[r²SCAN] Al at the Σ5 (001) twist grain boundary in fcc Ir, one solute atom per 0.74 nm² (remark: not checked against measurements): free-surface segregation energy from a substitutional site in bulk Ir (negative if bound) (solute at its most stable site on either fracture surface) = -0.57 eV
[PBEsol + spin-orbit coupling + Landauer transport] hcp-Re(0001)/hcp-Ru(0001) interface, listed from the bottom up, strained by up to 1%, close-packed rows parallel (remark: the same calculation in r2SCAN missed its lab check; an idealized interface; may not be converged): specific resistance = 0.698 fΩ m², mean electron reflection probability (incident from the lower Re) = 38.7 %, mean electron reflection probability (incident from the upper Ru) = 57.5 %, Landauer conductance per area = 0.6891 ×10¹⁵ S/m²
[PBE0-D3(BJ)/SMD//B3LYP-D4] the aqueous cleavage of the Si-N bond of Si(NH2)3-NH2 (a cluster model of silicon nitride) by H3PO4, 3 further explicit waters, etchant at 1 mol/L, an alternative to the lowest path found, associative path (remark: this method missed its lab check; ωB97M-V's Si-N barriers are far below those from measured etch rates): Gibbs energy barrier at 25 °C (largest rise from the reactants or any minimum reached first) = 45.2 kJ/mol
[r²SCAN] interstitial H near the interface of amorphous HfO2 on amorphous InGaZn4O7, 6.4 Å into the amorphous InGaZn4O7 from interface 2, bonded to 1 O at charge +1, bonded to 1 Ga at charge -1 (remark: one site in one model; a metastable level in HSE06; the glass itself may hold the carrier; the same calculation in HSE06 missed its lab check): transition level above valence band of amorphous InGaZn4O7 (0/-1) = 0.87 eV
[r²SCAN] silicon (No. 227), decohesion at a (111) layer of interstitial hydrogen atoms, 1.95 H per nm² or 1 per 4 primitive cells of the plane, neutral cell, cut between atomic planes 2.36 Å apart (remark: may be of another magnetic state): rigid separation energy (at a rigid opening of 0.25 Å) = 0.212 J/m², rigid separation energy (at a rigid opening of 0.45 Å) = 0.533 J/m², rigid separation energy (at a rigid opening of 0.55 Å) = 0.706 J/m², rigid separation energy (at a rigid opening of 0.65 Å) = 0.879 J/m², rigid separation energy (at a rigid opening of 0.9 Å) = 1.293 J/m², rigid separation energy (at a rigid opening of 1.4 Å) = 1.961 J/m²
[LAK] CsCl-type AlPd, r2SCAN structure: product ρλ of resistivity and mean free path (constant mean free path) = 8.12 ×10⁻¹⁶ Ω m²
[r²SCAN] substitutional N at the O site in amorphous HfO₂ between two Ru(0001) electrodes, 9.3 Å from the electrode's outer plane at interface 1, in the amorphous HfO2, at a site bonded to 3 Hf, 10.5×10¹³ per cm² (remark: one site in one model): charge state at the electrode's Fermi level = -1 e, number of Bader electrons that the electrode gains from the defect = -0.40, Bader charge of the N atom = -1.67 e, length of the N atom's shortest bond, to Hf = 1.97 Å
[LDA on r2SCAN+rVV10 geometries] polar orthorhombic Pca2₁ HfO₂ with Y on an Hf site paired with a vacant O site at the 180° domain wall on (100), with the tetragonal pattern kept and the polar layers in register, charge +1, defect at (0.5, 0, 0.5) and (0.25, -0.25, 0.75) of the non-polar parent's cell, 3-fold O site, one defect per 51 Å² of wall, wall moving with oxygen staying in its cation tetrahedron (remark: not checked against measurements; the wall slides freely from some places; the fixed cell favours places midway through a step; depends on the cell's width; a well on the path isn't counted; uncorrected for its images' field, which can attract the wall): highest overall climb for the wall to pass the defect (easier direction) = 0.879 eV, highest overall climb for the wall to pass the defect (harder direction) = 1.058 eV
[r2SCAN-D4//ωB97X-D3(BJ)] gaseous TaCl2⁻, triplet, anion of: tantalum dichloride (remark: the singlet is spin-contaminated, so the true gap is probably about twice this; a ground state's spin is unsure): electronic energy of the singlet relative to the triplet = -0.10 eV
[RPBE//rev-vdW-DF2] the reaction SiHF* → SiH* + F* on Si-terminated C54-TiSi2(111) precovered with 17.6 Si per nm², 1.36 nm² cell (remark: the surface itself rearranges; the layer rearranges into a lower form than its reference; the layer has a lower arrangement that the search missed; the search may have missed a lower arrangement of the layer): activation barrier from the adsorbed reactant = 1.47 eV
[HSE06 on r2SCAN geometries] amorphous In-Ga mixed oxide with a molar In-to-Ga ratio of 1:5, H atom (neighbours Ga at 1.66 Å (which has 4 O), Ga at 1.77 Å (4 O); nearest O at 2.62 and 2.66 Å) at an O vacancy holding one H (charge 0; as H on metal; the missing O was bonded to 3 Ga; nearest metals Ga at 1.8 Å, Ga at 1.8 Å, Ga at 2.4 Å, Ga at 3.4 Å and Ga at 3.5 Å) (remark: not checked against measurements; a learned potential made the glass; this form is never the stable one in HSE06): isotropic ¹H hyperfine coupling = 5.2 MHz, principal ¹H hyperfine value (smallest in size) = 4.1 MHz, principal ¹H hyperfine value (middle in size) = 4.6 MHz, principal ¹H hyperfine value (largest in size) = 6.9 MHz
[ωB97M-V/SMD//B3LYP-D4 with 12 explicit outer waters plus a DLPNO-CCSD(T) correction found without them] C₇H₅O₂⁻ binding to [Al(H₂O)₆]³⁺ in water (giving [Al(C₇H₅O₂)(H₂O)₅]²⁺ + H₂O), ligand, in any protonation state: benzoate (remark: the same calculation in ωB97M-V/SMD missed its lab check; the method's mean absolute error on like measurements is 2.3 log units): log10 of the binding constant at 25 °C = 3.3
[r²SCAN] rutile SnO2 (P42/mnm), interstitial C, in the lowest form on its migration path (remark: a rival form or path lies close; not checked against measurements): lowest principal value of the elastic dipole (positive if it expands the crystal) (charge +4, Fermi level at the valence band top) = 2.3 eV, middle principal value of the elastic dipole (positive if it expands the crystal) (charge +4, Fermi level at the valence band top) = 3.2 eV, highest principal value of the elastic dipole (positive if it expands the crystal) (charge +4, Fermi level at the valence band top) = 22.6 eV
[ωB97M-V//ωB97X-D3(BJ)] gaseous MnI(CO)3, name: tricarbonyliodomanganese (remark: not checked against measurements; far from the other functionals; a ground state's spin is unsure): adiabatic ionization energy = 6.71 eV
[ωB97M-V/C-PCM//B3LYP-D4] the aqueous cleavage of the Ge-F bond of [GeF4-F]⁻ by water, 3 further explicit waters, in pure water, associative path (remark: this method missed its lab check; the change with temperature is unreliable): log10 of the Eyring rate per bond in s⁻¹ (80 °C, in pure water) = 4.2, log10 of the Eyring rate per bond in s⁻¹ (160 °C, in pure water) = 5.7
[r2SCAN+rVV10//rev-vdW-DF2] CH₃CHCHC(a) → CH₂CHCHC(a) + H(a) on the Rh(111) facet (remark: the same calculation in rev-vdW-DF2 missed its lab check; the slab's lower magnetic state isn't used): activation barrier from the adsorbed reactant = 0.39 eV